According to r2SCAN, a (11-20)-oriented surface of hexagonal ScNbC2 (space group P63/mmc, No. 194) (8.0 Å slab) has an E_surf of 2.81 J/m2.

At the PBEsol level, monoclinic V4Co5Pd (space group Cm, No. 8) shows a crystal density of 8.703 g/cm3, an average nearest-neighbour interatomic distance of 2.390 Å, a lattice parameter a of 8.804 Å, a b-axis length of 8.171 Å, a cell length c of 6.719 Å and an interaxial angle β in the conventional cell of 107.2 degrees.

At the r2SCAN level, a film, in (001) orientation, of Co5Ni2 (~11 Å thick ({210} of the parent cubic lattice), outermost Co replaced by Ru) shows a net magnetic moment μ of 1.59 μB/atom.

According to r²SCAN+rVV10, a silicon atom occupying a carbon lattice site in rhombohedral SrMgC2O6 (space group R-3, No. 148) (substitution level 1/8) has a calculated widest band gap in the vicinity of the Fermi level of 5.336 eV and a calculated energy gap between occupied and unoccupied states of 5.336 eV.

According to PBEsol, a (100)-oriented surface of tetragonal SnAs (tin monoarsenide) (space group I4mm, No. 107) (7.9 Å slab) has a work function of 4.54 eV.

According to r2SCAN, the (100) surface of BaPdGe3 (space group I4mm) (4.5 Å film) has an average DOS within approximately ±0.2 eV of the Fermi level of 0.597 states/eV per atom.

At the rMS-RPBEl level, triclinic In3Si3PTe8 (space group P1, No. 1) (pair in the middle configuration) (remark: doubtful: it includes the strain energy of another functional's geometry) shows a pair interaction energy (negative = attractive) of 0.144 eV.

At the HSE06 level, a (010)-oriented surface of monoclinic CsCl2 (space group C2/m, No. 12) (9.4 Å slab) shows a VBM depth below vacuum of 6.61 eV.

According to r2SCAN, neutral hydrogen at an interstitial site in tetragonal HfGeO4 (hafnium germanate) (space group I41/amd, No. 141) (supercell size: 36 atoms) has a calculated widest band gap in the vicinity of the Fermi level of 2.921 eV and a calculated energy gap between occupied and unoccupied states of 1.085 eV.

According to HISS, an isolated sheet of monoclinic Ga8Te3Se5 (space group Cm, No. 8) (2-layer slab) (remark: doubtful) has a VBM depth below vacuum of 6.19 eV.

At the PBEsol+DMFT level, monoclinic VSn2NbS8 (space group P2/m, No. 10) shows a long-time d-shell moment in the paramagnet (maximum over sites) of 1.693 μ_B and a largest instantaneous d-shell moment m_inst of 2.248 μ_B.

According to PET-OMAD-S (machine-learned potential), a (10-10)-oriented surface of rhombohedral BaZrO3 (barium zirconium oxide) (space group R-3c, No. 167) (5.1 Å slab) has an E_surf of 1.23 J/m2.

According to EAM (force field), CoCu3Al2 (space group C2/m) has an atomic volume of 13.4 Å3/atom.

At the HSE06 level, monoclinic Sc4AsSb2Bi (space group P2/m, No. 10) shows an average DOS within approximately ±0.4 eV of the Fermi level of 0.121 states/eV per atom.

At the SevenNet-0 (machine-learned potential) level, a copper atom occupying a zinc lattice site in Sc2ZnO4 spinel (substitution level 1/4) shows a substitutional energy of 2.28 eV.

According to LDA, a (11-20)-oriented surface of trigonal MgPbSnSe3 (space group P3m1, No. 156) (8.3 Å slab) has a VBM depth below vacuum of 5.04 eV.